Task: estimate the the tool for HSE06 with many-body dispersion result for ZrTiSe4 (P2/m) (scheme: MBD-FI, parts: layers).
Answer: exfoliation energy E_exf at the HSE06 level with no vdW term -2.4 meV/Å²

Q: What does HSE06 without dispersion (on r2SCAN+rVV10's structures) give for 2H-niobium diselenide (scheme: MBD-FI, parts: layers)?
A: The exfoliation energy E_exf at the HSE06 level with no vdW term is -2.4 meV/Å².

Task: estimate the HSE06 without dispersion (on r2SCAN+rVV10's structures) result for Nb5Se2 (I4/mmm) (scheme: MBD-FI, parts: layers).
Answer: exfoliation energy E_exf at the HSE06 level with no vdW term 1.3 meV/Å²

Q: What does HSE06 without dispersion (on r2SCAN+rVV10's structures) give for 2H-tungsten diselenide (scheme: MBD-FI, parts: layers)?
A: The exfoliation energy E_exf at the HSE06 level with no vdW term is -2.2 meV/Å².

Q: What does HSE06 without dispersion (on r2SCAN+rVV10's structures) give for Bi2TeS5 (Cmcm) (scheme: MBD-FI, parts: layers)?
A: The exfoliation energy E_exf at the HSE06 level with no vdW term is 9.5 meV/Å².

Q: What does HSE06 without dispersion (on r2SCAN+U+rVV10's structures) give for vanadium(III) oxybromide (Pmmn) (scheme: MBD-FI, parts: layers)?
A: The exfoliation energy E_exf at the HSE06 level with no vdW term is -2.6 meV/Å².

Task: estimate the HSE06 without dispersion (on r2SCAN+rVV10's structures) result for Bi2Sn3Te6 (R-3m) (scheme: MBD-FI, parts: layers).
Answer: exfoliation energy E_exf at the HSE06 level with no vdW term -0.2 meV/Å²

Q: What does HSE06 without dispersion (on r2SCAN+D4's structures) give for monoclinic arsenic triselenide (scheme: MBD, parts: layers)?
A: The exfoliation energy E_exf at the HSE06 level with no vdW term is 0.0 meV/Å².

Task: estimate the HSE06 without dispersion (on r2SCAN+rVV10's structures) result for VS3 (P2_1/m) (scheme: MBD-FI, parts: layers).
Answer: exfoliation energy E_exf at the HSE06 level with no vdW term -2.8 meV/Å²

Q: What does HSE06 without dispersion (on r2SCAN+rVV10's structures) give for BiSnO2Br (I4mm) (scheme: MBD-FI, parts: layers)?
A: The exfoliation energy E_exf at the HSE06 level with no vdW term is 4.8 meV/Å².

Task: estimate the the tool for HSE06 with many-body dispersion result for 1T-hafnium diselenide (P-3m1) (scheme: MBD-FI, parts: layers).
Answer: exfoliation energy E_exf at the HSE06 level with no vdW term -2.8 meV/Å²

Q: What does HSE06 without dispersion (on r2SCAN+D4's structures) give for SmSI-type hafnium nitride chloride (scheme: MBD-FI, parts: layers)?
A: The exfoliation energy E_exf at the HSE06 level with no vdW term is -1.8 meV/Å².

Q: What does HSE06 without dispersion (on r2SCAN+rVV10's structures) give for lizardite-1T (Mg3Si2O5(OH)4) (scheme: MBD-FI, parts: layers)?
A: The exfoliation energy E_exf at the HSE06 level with no vdW term is 19.4 meV/Å².

Q: What does HSE06 without dispersion (on r2SCAN+rVV10's structures) give for InGeTe3 (P-31m) (scheme: MBD-FI, parts: layers)?
A: The exfoliation energy E_exf at the HSE06 level with no vdW term is 0.1 meV/Å².

Q: What does HSE06 without dispersion (on r2SCAN+rVV10's structures) give for TiGeTe4 (P2/m) (scheme: MBD-FI, parts: layers)?
A: The exfoliation energy E_exf at the HSE06 level with no vdW term is -1.5 meV/Å².

Q: What does HSE06 without dispersion (on r2SCAN+D4's structures) give for PtTe (R-3m) (scheme: MBD-FI, parts: layers)?
A: The exfoliation energy E_exf at the HSE06 level with no vdW term is 20.2 meV/Å².

Q: What does HSE06 without dispersion (on r2SCAN+D4's structures) give for Bi2OSe2 (P4/nmm) (scheme: MBD-FI, parts: layers)?
A: The exfoliation energy E_exf at the HSE06 level with no vdW term is 10.0 meV/Å².

Q: What does HSE06 without dispersion (on r2SCAN+D4's structures) give for CuAlP2S6 (R3) (scheme: MBD-FI, parts: layers)?
A: The exfoliation energy E_exf at the HSE06 level with no vdW term is -1.7 meV/Å².

Q: What does HSE06 without dispersion (on r2SCAN+rVV10's structures) give for CdI2-type zirconium ditelluride (scheme: MBD-FI, parts: layers)?
A: The exfoliation energy E_exf at the HSE06 level with no vdW term is 1.9 meV/Å².

Q: What does the tool for HSE06 with many-body dispersion give for HfGeTe4 (Cmc2_1) (scheme: MBD-FI, parts: layers)?
A: The exfoliation energy E_exf at the HSE06 level with no vdW term is 0.0 meV/Å².

Task: estimate the HSE06 without dispersion (on r2SCAN+U+rVV10's structures) result for NiS2O6F2 (P-3) (scheme: MBD-FI, parts: layers).
Answer: exfoliation energy E_exf at the HSE06 level with no vdW term -4.0 meV/Å²

Task: estimate the HSE06 without dispersion (on r2SCAN+rVV10's structures) result for MgAl2Se4 (R-3m) (scheme: MBD-FI, parts: layers).
Answer: exfoliation energy E_exf at the HSE06 level with no vdW term -1.2 meV/Å²

Task: estimate the HSE06 without dispersion (on r2SCAN+rVV10's structures) result for Te2SO7 (Pmn2_1) (scheme: MBD, parts: layers).
Answer: exfoliation energy E_exf at the HSE06 level with no vdW term 22.3 meV/Å²

Q: What does HSE06 without dispersion (on r2SCAN+rVV10's structures) give for antimony phosphate (P2_1/m) (scheme: MBD-FI, parts: layers)?
A: The exfoliation energy E_exf at the HSE06 level with no vdW term is 7.1 meV/Å².

Q: What does HSE06 without dispersion (on r2SCAN+rVV10's structures) give for TlI-type tin monosulfide (scheme: MBD-FI, parts: layers)?
A: The exfoliation energy E_exf at the HSE06 level with no vdW term is 8.5 meV/Å².

Q: What does HSE06 without dispersion (on r2SCAN+rVV10's structures) give for Bi2Sn3Se6 (R-3m) (scheme: MBD-FI, parts: layers)?
A: The exfoliation energy E_exf at the HSE06 level with no vdW term is -1.3 meV/Å².

Task: estimate the HSE06 without dispersion (on r2SCAN+rVV10's structures) result for InSiS3 (P-31m) (scheme: MBD-FI, parts: layers).
Answer: exfoliation energy E_exf at the HSE06 level with no vdW term -2.6 meV/Å²

Q: What does HSE06 without dispersion (on r2SCAN+rVV10's structures) give for zirconium tritelluride (P2_1/m) (scheme: MBD-FI, parts: layers)?
A: The exfoliation energy E_exf at the HSE06 level with no vdW term is 2.4 meV/Å².

Q: What does HSE06 without dispersion (on r2SCAN+D4's structures) give for molybdenum dibromide dioxide (Cc) (scheme: MBD-FI, parts: layers)?
A: The exfoliation energy E_exf at the HSE06 level with no vdW term is -0.5 meV/Å².

Q: What does the tool for HSE06 with many-body dispersion give for tin sesquioxide (R-3) (scheme: MBD-FI, parts: layers)?
A: The exfoliation energy E_exf at the HSE06 level with no vdW term is -1.8 meV/Å².

Q: What does HSE06 without dispersion (on r2SCAN+D4's structures) give for LiNO2·H2O (P2_1/c) (scheme: MBD-FI, parts: layers)?
A: The exfoliation energy E_exf at the HSE06 level with no vdW term is 26.6 meV/Å².